DFT results

orthorhombic LiRaAgAs2 (No. 22) by SCAN+rVV10 → density of states N(E) averaged over approximately EF ± 0.4 eV 0.187 states/eV per atom
La5Ga4Al (P4/mmm), (101) surface, 7.3 Å film by DFT-HSE06 → calculated E_gap 0.00 eV
LaYPS (R3m) by DFT-HSE06 → density of states N(E) averaged over approximately EF ± 0.2 eV 0.292 states/eV per atom, Fermi velocity averaged over the Fermi surface 8.042 10⁵ m/s
CsLiHgSe2 (I-4m2), Mg substituting for Li, 1 in 5 by DFT-r2SCAN → unit cell dimension a 4.481 angstrom, unit-cell parameter c 14.85 angstrom, average distance from the impurity site to the 4 nearest atoms 2.624 angstrom, change in average atomic volume 3.430 %
triclinic Na4CoO4 (No. 2), point defect N_O (site 4 of 4), site fraction 1/16 by DFT-HSE06 (remark: not the ground state) → calculated ε(lowest unoccupied) − ε(highest occupied) 2.387 eV, largest on-site spin moment 3.192 Bohr magnetons
gamma-lithium orthothiophosphate, point defect Ar_i (q = 0), calculated in a cell of 32 atoms by DFT-r2SCAN → largest atomic shift in the host crystal 1.553 angstrom
rhombohedral indium monoselenide, point defect Nb_Se (site 1 of 2), site fraction 1/14 by PBEsol+DMFT → max. long-lived d moment (PM state) 1.291 Bohr magnetons, largest instantaneous d-shell moment m_inst 2.007 Bohr magnetons
monoclinic Cs2Rb4Au6SbAs3 (No. 6) by DFT-PBEsol → average volume per atom 30.7 Å³ per atom
monoclinic Sr3Mg2In9 (No. 12), point defect Si_In (8-fold site), site fraction 1/18 by DFT-r2SCAN → unit cell dimension a 15.17 angstrom, length of lattice vector b 10.99 angstrom, unit-cell parameter c 4.815 angstrom, average distance from the impurity site to the 8 nearest atoms 3.085 angstrom, change in average atomic volume -1.277 %
cubic SrMgLaIn (No. 216), (110) facet, d_slab = 8.4 Å by r²SCAN+rVV10 → density of states N(E) averaged over approximately EF ± 0.2 eV 0.775 states/eV per atom
hexagonal FeCo5 (No. 189), (10-10) facet, d_slab = 14.8 Å by DFT (LDA) (remark: doubtful: it includes the strain energy of another functional's geometry) → specific surface energy 3.49 J m-2
GeSi4C2 (Cm), neutral Si vacancy (site 1 of 8), 42-atom cell by DFT-PBEsol → density of states N(E) averaged over approximately EF ± 0.4 eV 0.191 states/eV per atom
rhombohedral scandium monoxide (ScO) (No. 166), (11-20) facet, d_slab = 9.8 Å by HISS → calculated E_gap 0.00 eV
monoclinic antimony sulfide (Sb2S3) (No. 11), two-dimensional structure, thickness of 2 layers by rVV10 → reciprocal of the direction-averaged inverse hole effective mass 0.862 m0
trigonal SnPt3S8 (No. 164) by TASK → reciprocal of the direction-averaged inverse hole effective mass 1.017 m0
Na2MgSnSe4 (I-4), (100) surface, 10.3 Å film by mTASK → E_vac − E_CBM 3.44 eV
trigonal CaMg2P2O8 (No. 147), (10-11) facet, d_slab = 11.5 Å by HISS → calculated E_gap 7.05 eV
trigonal Rb2MgFeH6 (No. 164) by DFT (LDA) → stiffness matrix element C44 6.94 GPa, Poisson's ratio (Voigt–Reuss–Hill average) 0.253, aggregate compressional wave velocity VP 3.782 km/s, polycrystalline shear wave velocity 2.176 km/s, elastic-constant Debye temperature TD 299.9 K
Ga2NAs (Pmc21), neutral Ga vacancy (site 2 of 2), 32-atom cell, from the pure elements by DFT-HSE06 (remark: doubtful: it includes the strain energy of another functional's geometry) → formation enthalpy 3.36 eV
hexagonal Au3Ag (No. 187), (11-20) facet, d_slab = 8.6 Å by MS0 → WF 4.78 eV
rhombohedral NiCu (No. 166) by DFT-PBEsol → density of states N(E) averaged over approximately EF ± 0.4 eV 1.020 states/eV per atom, spin polarisation of the electronic states near the Fermi level -19.28 %, largest on-site spin moment 0.488 Bohr magnetons
thortveitite (scandium disilicate), point defect Te_Sc, site fraction 1/8 by DFT-r2SCAN (remark: doubtful) → calculated largest spacing between adjacent energy levels near the Fermi level 1.713 eV
rhombohedral GeBi2Te4 (No. 166), point defect Mg_Bi, site fraction 1/8 by rVV10 → calculated largest spacing between adjacent energy levels near the Fermi level 0.691 eV, calculated ε(lowest unoccupied) − ε(highest occupied) 0.000 eV; vs expt.: undoped GeBi2Te4 (trigonal, R-3m): band gap 0.19 eV
orthorhombic MgCd2S3 (No. 36), (010) facet, d_slab = 10.6 Å by DFT-HSE06 → E_vac − E_CBM 3.74 eV
tetragonal ZrMnGa5 (No. 123) by DFT-PBEsol → density of states N(E) averaged over approximately EF ± 0.4 eV 0.530 states/eV per atom, spin polarisation of the electronic states near the Fermi level -29.56 %, largest on-site spin moment 1.070 Bohr magnetons
tetragonal Pd9In2Sb (No. 123) by DFT-r2SCAN → density of states N(E) averaged over approximately EF ± 0.4 eV 0.564 states/eV per atom
monoclinic Ga7As2Sb5 (No. 8) by DFT-HSE06 → calculated ε(lowest unoccupied) − ε(highest occupied) 0.101 eV
tetragonal MnRh5In4 (No. 123), (110) facet, d_slab = 8.9 Å by DFT-r2SCAN → density of states N(E) averaged over approximately EF ± 0.2 eV 0.561 states/eV per atom, spin polarisation of the electronic states near the Fermi level -2.92 %, largest on-site spin moment 4.209 Bohr magnetons
rhombohedral vanadium monoxide (VO) (No. 166), (11-20) facet, d_slab = 6.6 Å by DFT-PBEsol (remark: doubtful) → net spin moment 0.30 μB per atom
trigonal CaAu2AgAl2 (No. 164), (11-20) facet, d_slab = 11.1 Å by rMS-RPBEl (remark: doubtful: it includes the strain energy of another functional's geometry) → specific surface energy 1.00 J m-2
MgCdZnS3 (Imm2), (100) surface, 7.9 Å film by DFT-HSE06 → calculated E_gap 3.28 eV
monoclinic Ba3AlGaGeSi (No. 9) by DFT (LDA) → density of states N(E) averaged over approximately EF ± 0.4 eV 0.463 states/eV per atom